Calculated properties

According to AM05, Pd$_{5}$PtCu$_{2}$ (I4/mmm, tetragonal) (remark: doubtful: it includes the strain energy of another functional's geometry) has a ΔE$_{mix}$ vs. P4/mmm Pt$_{3}$Cu and P4/mmm Pd$_{3}$Cu of -7.089 meV/atom.